Formula; Symmetry; Case; Theory; Calculated largest Eg near the Fermi energy [eV]; Calculated HOMO-LUMO gap [eV]
Cu2K3NaP2; Pm; K-site Cs (site 2 of 3), 1 in 12; HSEsol; 1.585; 1.585